## AlGaNP (space group Pmn21)
LDA results
energy of mixing from Ga2NP and Al2NP in the Pmn21 structure: 67.88 meV/atom